Computed values

At the r²SCAN on HSE06 geometries level, a S-vacancy complex (V(C)–S(C)) in carbon [Fd-3m] (charge -1, spin 1/2, about D3d symmetry, nucleus: C with 4 C at 1.54 to 1.56 Å, 4.42 Å from the atom with the most spin, mean of 6 alike) (remark: in a test radical the isotropic part was over 25% off the all-electron value) shows an isotropic HFCC for ¹³C of 8.31 MHz and an anisotropic ¹³C HFC A_aniso (A∥ = A_iso + 2A_aniso) of 1.11 MHz.